First-principles data

SnZnMg30O32 in P4/mmm, temperature: 300 by DFT (PBEsol) → lattice thermal conductivity in its best direction at 300 K by the Boltzmann equation in PBEsol 11.48 W/(m K), mean lattice thermal conductivity with one isotope of each element at 300 K by the Boltzmann equation in PBEsol 11.09 W/(m K), share of the heat-carrying phonons' scattering that is by four-phonon collisions at 300 K by the Boltzmann equation in PBEsol 4.5 %, free path beyond which half of the heat is carried at 300 K by the Boltzmann equation in PBEsol 91.4 nm, lattice thermal conductivity along a at 300 K by the Boltzmann equation in PBEsol 10.51 W/(m K), lattice thermal conductivity along b at 300 K by the Boltzmann equation in PBEsol 10.51 W/(m K)
Ca2NCl in R-3m, temperature: 300, grain: 20 by DFT (PBEsol) → lattice thermal conductivity in its best direction at 300 K by the Boltzmann equation in PBEsol 7.99 W/(m K), mean lattice thermal conductivity with one isotope of each element at 300 K by the Boltzmann equation in PBEsol 6.76 W/(m K), share of the heat-carrying phonons' scattering that is by four-phonon collisions at 300 K by the Boltzmann equation in PBEsol 11.9 %, free path beyond which half of the heat is carried at 300 K by the Boltzmann equation in PBEsol 12.5 nm, lattice thermal conductivity along a at 300 K by the Boltzmann equation in PBEsol 7.99 W/(m K), lattice thermal conductivity along b at 300 K by the Boltzmann equation in PBEsol 7.99 W/(m K)
HgCd4Te5 in R3m, temperature: 300 by DFT (PBEsol) → lattice thermal conductivity in its best direction at 300 K by the Boltzmann equation in PBEsol 2.71 W/(m K), mean lattice thermal conductivity with one isotope of each element at 300 K by the Boltzmann equation in PBEsol 2.47 W/(m K), share of the heat-carrying phonons' scattering that is by four-phonon collisions at 300 K by the Boltzmann equation in PBEsol 36.2 %, free path beyond which half of the heat is carried at 300 K by the Boltzmann equation in PBEsol 90.6 nm, lattice thermal conductivity along a at 300 K by the Boltzmann equation in PBEsol 2.71 W/(m K), lattice thermal conductivity along b at 300 K by the Boltzmann equation in PBEsol 2.71 W/(m K)
Ca2TeS in R3m, temperature: 300, grain: 20 by DFT (PBEsol) → lattice thermal conductivity in its best direction at 300 K by the Boltzmann equation in PBEsol 2.45 W/(m K), mean lattice thermal conductivity with one isotope of each element at 300 K by the Boltzmann equation in PBEsol 1.91 W/(m K), share of the heat-carrying phonons' scattering that is by four-phonon collisions at 300 K by the Boltzmann equation in PBEsol 13.1 %, free path beyond which half of the heat is carried at 300 K by the Boltzmann equation in PBEsol 8.0 nm, lattice thermal conductivity along a at 300 K by the Boltzmann equation in PBEsol 2.45 W/(m K), lattice thermal conductivity along b at 300 K by the Boltzmann equation in PBEsol 2.45 W/(m K)